First-principles data

When the neutral P self-interstitial (P<sub>i</sub>) in cadmium diphosphide (CdP<sub>2</sub>) (space group #33) (24-atom simulation cell) is calculated with GGA-PBE, the computed energy of the lowest unoccupied state relative to the highest occupied state is 0.000 eV.

When a neutral Mo interstitial in MoSSe (space group P3m1) (36-atom cell) is calculated with r²SCAN, the computed energy of the lowest unoccupied state relative to the highest occupied state is 0.000 eV.

We ran rSCAN on Mg substituting for Si (site 3 of 6) in SiGe (space group P1) (1 in 12) and found that its computed energy of the lowest unoccupied state relative to the highest occupied state is 0.000 eV.

We ran GGA-PBE on neutral antisite Si on the Sn sublattice (Si<sub>Sn</sub>) in SnSi<sub>3</sub> (space group #164) (32-atom simulation cell) and found that its computed energy of the lowest unoccupied state relative to the highest occupied state is 0.061 eV.

When a neutral F interstitial (F<sub>i</sub>) in Sn<sub>2</sub>GeSe<sub>6</sub> (space group #12) (27-atom simulation cell) is calculated with revPBE+D3(BJ), the computed energy of the lowest unoccupied state relative to the highest occupied state is 0.000 eV.

When Bi at the Sb position (Bi<sub>Sb</sub>) in Ga<sub>2</sub>AlAs<sub>2</sub>Sb (space group #8) (1 out of 6) is calculated with GGA-PBE, the computed energy of the lowest unoccupied state relative to the highest occupied state is 0.179 eV.

When a neutral Sb vacancy (V<sub>Sb</sub>) (site 5 of 6) in Ga<sub>5</sub>AlSb<sub>6</sub> (space group #156) (36-atom simulation cell) is calculated with GGA-PBEsol, the computed energy of the lowest unoccupied state relative to the highest occupied state is 0.000 eV.

We ran LDA on a neutral O interstitial in Cd3S2Te (space group P3m1) (under -3% of biaxial strain in the (0001) plane (on the ordered crystal's own axes), 24-atom cell) and found that its computed energy of the lowest unoccupied state relative to the highest occupied state is 0.000 eV.

When a neutral Nb vacancy (V<sub>Nb</sub>) (site 1 of 3) in TaNb<sub>3</sub>N<sub>4</sub> (space group #25) (32-atom simulation cell) is calculated with GGA-PBEsol, the computed energy of the lowest unoccupied state relative to the highest occupied state is 0.000 eV.

When N at the O position (N<sub>O</sub>) (site 3 of 3) in beta-gallium oxide (space group #12) (8.33% N substitution) is calculated with HSE06@PBE, the computed energy of the lowest unoccupied state relative to the highest occupied state is 2.909 eV, the M<sub>tot</sub> per cell is 1 Bohr magnetons and the highest spin moment of any atom is 0.299 Bohr magnetons.

We ran HSE06+D3(BJ) on neutral antisite S on the Mg sublattice (S<sub>Mg</sub>) (site 3 of 3) in Mg<sub>6</sub>ZnS<sub>7</sub> (space group #166) (42-atom simulation cell) and found that its computed energy of the lowest unoccupied state relative to the highest occupied state is 1.178 eV, its M<sub>tot</sub> per cell is 2 Bohr magnetons and its highest spin moment of any atom is 0.646 Bohr magnetons.

We ran GGA-PBE on In4GaP2As3 (space group R3m) and found that its computed energy of the lowest unoccupied state relative to the highest occupied state is 0.000 eV.

When a neutral Se vacancy (V<sub>Se</sub>) (site 2 of 3) in In<sub>2</sub>Ga<sub>2</sub>SSe<sub>3</sub> (space group #156) (+1% biaxial strain in the (0001) plane of the ordered structure, 32-atom supercell) is calculated with HSE06@PBE, the computed energy of the lowest unoccupied state relative to the highest occupied state is 0.360 eV.

When Sn at the Sb position (Sn<sub>Sb</sub>) in magnesium antimonide (Mg<sub>3</sub>Sb<sub>2</sub>) (space group #164) (1 out of 12) is calculated with TPSS, the computed energy of the lowest unoccupied state relative to the highest occupied state is 0.000 eV.

When Ge at the Sb position (Ge<sub>Sb</sub>) in hexagonal rubidium antimonide (1 out of 6) is calculated with GGA-PBEsol (remark: doubtful: the moment doesn't fit the electron count, so bands are partly filled on this k-mesh), the computed energy of the lowest unoccupied state relative to the highest occupied state is 0.000 eV.

When SbTe (space group #164) is calculated with LDA, the computed energy of the lowest unoccupied state relative to the highest occupied state is 0.016 eV.

When In at the Si position (In<sub>Si</sub>) (site 5 of 5) in PbGeSi<sub>14</sub> (space group #111) (1 out of 28) is calculated with rSCAN, the computed energy of the lowest unoccupied state relative to the highest occupied state is 0.000 eV.

When Au at the Hg position (Au<sub>Hg</sub>) in BeCdHgSe<sub>3</sub> (space group #156) (1 out of 4) is calculated with LDA (remark: doubtful: the moment doesn't fit the electron count, so bands are partly filled on this k-mesh), the computed energy of the lowest unoccupied state relative to the highest occupied state is 0.000 eV.

When Hf at the Lu position (Hf<sub>Lu</sub>) (next to 6 Sb) in Lu<sub>4</sub>Sb<sub>3</sub>P (space group #221) (1 out of 16) is calculated with GGA-PBE, the computed energy of the lowest unoccupied state relative to the highest occupied state is 0.000 eV.

When a neutral Hf vacancy (V<sub>Hf</sub>) (site 2 of 2) in Hf<sub>3</sub>ZrSe<sub>8</sub> (space group #12) (24-atom simulation cell) is calculated with HSEsol (remark: doubtful: the step to a band edge, which was taken from another method's bands, may not hold here), the computed energy of the lowest unoccupied state relative to the highest occupied state is 0.000 eV.

When C substituting for N in Si2N2O (space group Cmc21) (1 in 12) is calculated with mBJ, the computed energy of the lowest unoccupied state relative to the highest occupied state is 3.750 eV.

When a neutral Bi vacancy (V<sub>Bi</sub>) in BiFe<sub>2</sub>AlO<sub>6</sub> (space group #146) (40-atom simulation cell) is calculated with GGA-PBE, the computed energy of the lowest unoccupied state relative to the highest occupied state is 0.000 eV.

We ran PW91 on a neutral Si vacancy (site 1 of 8) in GeSi2 (space group P3m1) (48-atom cell) and found that its computed energy of the lowest unoccupied state relative to the highest occupied state is 0.000 eV.

We ran GGA-PBE on S at the Sb position (S<sub>Sb</sub>) in InAlSb<sub>2</sub> (space group #115) (1 out of 16) and found that its computed energy of the lowest unoccupied state relative to the highest occupied state is 0.000 eV.

When Cl at the Te position (Cl<sub>Te</sub>) in PbCdSeTe (space group #160) (25% Cl substitution) is calculated with GGA-PBEsol, the computed energy of the lowest unoccupied state relative to the highest occupied state is 0.000 eV.

When In substituting for Sn in SnGeSi6 (space group P-42m) (1 in 4) is calculated with GGA-PBEsol, the computed energy of the lowest unoccupied state relative to the highest occupied state is 0.000 eV.

We ran GGA-PBEsol on C substituting for N (site 5 of 5) in YSc2Al2N5 (space group R3m) (20% C) and found that its computed energy of the lowest unoccupied state relative to the highest occupied state is 0.000 eV.

We ran r2SCAN+D4 on As at the Te position (As<sub>Te</sub>) (6-fold site) in InSbSTe<sub>2</sub> (space group #160) (1 out of 14) and found that its computed energy of the lowest unoccupied state relative to the highest occupied state is 0.000 eV.

When O at the N position (O<sub>N</sub>) (next to 1 Mg and 3 Sn) in magnesium tin nitride (MgSnN<sub>2</sub>) (space group #156) (12.5% O substitution) is calculated with GGA-PBEsol, the computed energy of the lowest unoccupied state relative to the highest occupied state is 0.000 eV.

We ran HSE on Nb at the Sn position (Nb<sub>Sn</sub>) (next to 6 S) in SnSSe (space group #156) (1 out of 8) (remark: doubtful: the step to a band edge, which was taken from another method's bands, may not hold here) and found that its computed energy of the lowest unoccupied state relative to the highest occupied state is 0.000 eV.

We ran r²SCAN on Li substituting for Ge (site 1 of 3) in SnGe3C4 (space group Pm) (1 in 12) and found that its computed energy of the lowest unoccupied state relative to the highest occupied state is 0.000 eV.

We ran r2SCAN+D3(BJ) on In at the Sn position (In<sub>Sn</sub>) in TiSn<sub>2</sub>Se<sub>6</sub> (space group #164) (25% In substitution) and found that its computed energy of the lowest unoccupied state relative to the highest occupied state is 0.000 eV.